monoclinic ordered Hf0.5Zr0.5Ta2MoC3 [Pm, #6], -1.5% biaxial strain in the (010) plane by DFT (PBEsol) => electronic density of states near the Fermi level (within about 0.4 eV) 0.320 states/eV per atom, E_strained − E_unstrained 9.783 meV atom⁻¹, mean in-plane stress (negative in compression) -8.554 GPa
triclinic C4N5Se3 [P-1, #2] by r²SCAN+rVV10 (remark: doubtful: the average over energy may be far from the value at the Fermi level itself, and can even change the other way) => electronic density of states near the Fermi level (within about 0.4 eV) 0.181 states/eV per atom
monoclinic ordered Hf0.25Ti0.75Se2 [C2/m, #12], +1.5% biaxial strain in the (001) plane, other dimensions held by DFT (r2SCAN) (remark: doubtful: the average over energy may be far from the value at the Fermi level itself, and can even change the other way) => electronic density of states near the Fermi level (within about 0.4 eV) 0.199 states/eV per atom
monoclinic ZnAg2AsSeS3 [Cm, #8], Cm order with 50% unlike pairs by DFT (PBEsol) => electronic density of states near the Fermi level (within about 0.4 eV) 0.292 states/eV per atom, relative energy E_rel (reference: P1 ordering) -9.575 meV atom⁻¹